Within r²SCAN+rVV10//rev-vdW-DF2, cyclo-CH2CH2CH2CHCHCH adsorbed on Ru(10-11) (remark: the same calculation in rev-vdW-DF2 missed its lab check) is found to have a formation energy relative to CH4(g) and H2(g) of 4.03 eV.
Within r²SCAN+rVV10, the etch step CH2F2(g) → CH2F (on 1 O) + F (on 1 Zr) (CH2F2 breaking its C-F bond) on ZrO2(-111) (monoclinic, clean surface) (1.33 nm² cell) (remark: charges from the smooth valence density) is found to have a total Bader charge Q of the gas-derived atoms in the TS structure of -0.11 e and a q_Bader summed over the atoms from the gas (adsorbed product state) of -0.17 e.
CH2CC adsorbed on Si-terminated C49-TiSi2(021) (axes a < c < b) was studied in optB88-vdW//rev-vdW-DF2 (remark: the same calculation in rev-vdW-DF2 missed its lab check), where its formation energy relative to CH4(g) and H2(g) equals 3.64 eV.
C on O's site next to a vacancy of O in HfO2 (Pca21) (in its lowest form at each charge) was studied in DFT-HSE06 (remark: not checked against measurements), where its lowest of the three principal elastic dipole components, charge -4, Fermi level pinned to the VBM (positive = lattice dilation) equals -0.9 eV, its intermediate principal value of the elastic dipole tensor (positive = expansive) for charge state -4, Fermi level at the VBM equals 22.8 eV and its highest principal component of the elastic dipole tensor, P_max (charge state -4, Fermi level at the valence band maximum, positive for expansion of the host) equals 27.2 eV.
Within BEEF-vdW on rev-vdW-DF2 geometries, an ordered monolayer of the carboxylic acid C11H5F17O2 (R-COOH → RCOO* + H*, R = 1H,1H,2H,2H-perfluorodecyl, H* on a surface anion) on clean Cu2O(111) surface (remark: not checked against measurements; a non-stoichiometric surface may be more stable; a small difference, which magnifies errors; at one density or more, includes a rearrangement of the surface; at one density or more, protons moved, so the layer isn't quite the equation's product) is found to have a reaction energy per additional molecule as coverage goes from 2.15 to 3.23 nm⁻² (negative if favourable) of -2.7 eV.
Within a collision-limit estimate on PBE0-D3(BJ), the gas-phase reaction Hf(iBu)Cl3 → HfCl3 + iBu (remark: not checked against measurements) is found to have an upper-limit estimate of log10(k∞ / s⁻¹) at T = 200 °C of -13.3, an upper-limit estimate of log10(k∞ / s⁻¹) at T = 300 °C of -7.5 and an upper-limit estimate of log10(k∞ / s⁻¹) at T = 400 °C of -3.4.
Within transition-state theory on rev-vdW-DF2//r²SCAN+rVV10, the reaction [C2F3O2]* + Mo(CO)6 → [C2F3O2]Mo(CO)5* + CO at a full inhibitor layer of CF3COOH (bound by CF3COOH + OH* → C2O2F3* + H2O; 3.6 per nm²) on amorphous Al2O3 surface with an OH density of 7.2 nm⁻² (1.11 nm² cell, gas at 10 Pa) (remark: not checked against measurements; an unconfirmed saddle; one patch of a glass that a learned potential made; the slab has a lower form; with estimated vibrations) is found to have an Arrhenius Ea of the reaction from the adsorbed state at 250 °C of 1.64 eV, a lg(k/s⁻¹) for the reaction starting from the adsorbed state, 250 °C of -3.0, a log10 of the reverse rate constant in s⁻¹ at 250 °C of 8.7 and a log10 of the probability of reaction per gas-surface collision at 250 °C of -16.1.
the gas-phase reaction SiH2(NHtBu)2 + H2O → SiH2(NHtBu)(OH) + tBuNH2 was studied in transition-state theory on r²SCAN-D4//PBE0-D3(BJ) (remark: not checked against measurements; the barrier from the reactants' complex may be much higher), where its base-10 logarithm of the per-molecule reaction rate in s⁻¹ at 200 °C and p(co-reactant) = 100 Pa equals -4.9, its base-10 logarithm of the per-molecule reaction rate in s⁻¹ at 300 °C and p(co-reactant) = 100 Pa equals -3.7 and its base-10 logarithm of the per-molecule reaction rate in s⁻¹ at 400 °C and p(co-reactant) = 100 Pa equals -2.9.
Within LC-ωPBE-D3(BJ)/SMD//B3LYP-D4, the aqueous cleavage of the Si-O bond of Si(NH2)(OH)2-OSiH3 (a cluster model of silicon oxynitride) by acid hydrolysis with H3O⁺ (3 further explicit waters, etchant at 1 mol/L, associative path) (remark: this method missed its lab check) is found to have a Gibbs free energy of the fourth transition state (Si-O bond cleavage) relative to the separated reactants at 25 °C of 25.2 kJ mol⁻¹ and a product-complex free energy at 25 °C, referenced to the free reactants of 12.8 kJ mol⁻¹.
V_O near the a-Al2O3/a-InGaZn4O7 interface (0.2 Å into the amorphous InGaZn4O7 from interface 2, total charge 0, reaction: the O vacancy + H2 → 2 H on its cations) was studied in HISS (remark: one path at one site in one model; an end point may not be fully relaxed; not checked against measurements), where its relative energy of the initial state (zero: separated neutral site and H2 gas molecule) equals 0.31 eV and its transition-state energy relative to the isolated neutral site and gas-phase H2 equals 1.14 eV.
Within rev-vdW-DF2, the RuAl(110) slab with one Cu atom substituted at the Al site 4.2 Å below its Al/Ru-terminated surface (remark: this method missed its lab check on pure metals) is found to have a Cu_Al defect formation energy with chemical potentials from solid Cu and solid Al of 2.18 eV.
Zn-for-Mo substitution in a freestanding 2H-phase MoSe2 monolayer was studied in r²SCAN+rVV10 (remark: such values missed their lab check), where its trap level Et − Ev (-1/-2) equals 1.86 eV, its trap depth Ec − Et (-1/-2) equals -0.29 eV and its absolute (-1/-2) transition level (vacuum level = 0) equals -3.72 eV.
the gas-phase reaction ZnI → Zn + I was studied in ωB97M-V//PBE0-D3(BJ), where its bond strength as the dissociation enthalpy at T = 298 K equals 93.3 kJ mol⁻¹, its Gibbs free energy of reaction at 298 K and 1 bar equals 70 kJ mol⁻¹, its Gibbs free energy of reaction at 500 K and 1 bar equals 54 kJ mol⁻¹ and its Gibbs free energy of reaction at 700 K and 1 bar equals 38 kJ mol⁻¹.
Within r²SCAN-D4//ωB97X-D3(BJ), the exchange reaction IrF6(g) + Zn(C2H5)2(g) → Ir(C2H5)F5(g) + Zn(C2H5)F(g) (remark: not checked against measurements; strong spin-orbit coupling is left out) is found to have a heat of reaction ΔH at 298 K of -128.9 kJ mol⁻¹.
Within RPBE//r²SCAN+rVV10, the etch reaction Ir(s) + 2 Hhfac(g) → Ir(hfac)2(g) + H2(g) of bulk Ir (Fm-3m) (remark: only r2SCAN+rVV10 has a lab check's verdict) is found to have an overall reaction energy per atom removed of 2.43 eV.
Within r²SCAN+rVV10, an inhibitor layer of butanoic acid (bound by nPrCOOH → C4H7O2* + ½ H2) on clean TiN(100) (1.78 nm² cell) (remark: this method missed its lab check on layers' densities and losses; its electronic state is in doubt) is found to have a reaction energy per newly adsorbed molecule as the surface density rises from 0 to 0.6 molecules/nm² of -2.63 eV, a reaction energy per newly adsorbed molecule as the surface density rises from 0.6 to 1.1 molecules/nm² of -2.71 eV, a reaction energy per newly adsorbed molecule as the surface density rises from 1.1 to 1.7 molecules/nm² of -2.72 eV, a reaction energy per newly adsorbed molecule as the surface density rises from 1.7 to 2.2 molecules/nm² of -2.74 eV, a reaction energy per newly adsorbed molecule as the surface density rises from 2.2 to 3.4 molecules/nm² of -2.78 eV and a reaction energy per newly adsorbed molecule as the surface density rises from 3.4 to 3.9 molecules/nm² of -2.57 eV.